Simulation summary

Ru growth on Ru(0001) by thermal ALD with Ru(hfac)2(CO)$_2$ and HCOOH pulses, in that order, doses: 10 Pa for 2 s then 100 Pa for 10 s, with 5 s purges, hfac: hexafluoroacetylacetonate by a mean-field microkinetic model on r2SCAN+rVV10//rev-vdW-DF2 (worse than guessing on published processes) (remark: this model missed its lab check; the model has no sink for the precursor's carbon, so any that stays limits growth) -> ALD window start temperature (temperature scan 50 to 400 °C) 400 °C